orthorhombic CaAu5GaGe [Imm2, orthorhombic] was studied in DFT-r2SCAN, where its average distance between Ge and its 7 nearest neighbours equals 2.697 Å.